- Ir3Co (Imm2), (100) facet, slab thickness = 6.7 Å: vdW-DF-C09 electronic density of states near the Fermi level (within about 0.2 eV) 1.634 states/eV per atom, spin polarisation near the Fermi level -10.70 %, max. atomic spin moment m_s 1.661 μB
- VIr5 (Cmmm), (100) surface, 7.6 Å film: vdW-DF-C09 electronic density of states near the Fermi level (within about 0.2 eV) 1.120 states/eV per atom
- NiAgF2 (R-3m), (11-20) facet, slab thickness = 8.7 Å: r2SCAN (remark: doubtful) electronic density of states near the Fermi level (within about 0.2 eV) 0.305 states/eV per atom, spin polarisation near the Fermi level -64.38 %
- Mg3Zn3Ga2 (Cmcm), (010) surface, 10.2 Å film: r2SCAN electronic density of states near the Fermi level (within about 0.2 eV) 0.305 states/eV per atom
- Ba3Ti2O6 (I4/mmm), (101) facet, slab thickness = 7.8 Å: HSEsol electronic density of states near the Fermi level (within about 0.2 eV) 0.451 states/eV per atom
- YRh2B2C (I4/mmm), (100) facet, slab thickness = 9.4 Å: PBEsol electronic density of states near the Fermi level (within about 0.2 eV) 0.315 states/eV per atom
- TiW2NbO8 (Cmmm), (010) facet, slab thickness = 10.3 Å: HISS+SOC electronic density of states near the Fermi level (within about 0.2 eV) 0.277 states/eV per atom
- Ag5Cu4 (P31m), (10-10) facet, slab thickness = 16.5 Å: r2SCAN electronic density of states near the Fermi level (within about 0.2 eV) 0.266 states/eV per atom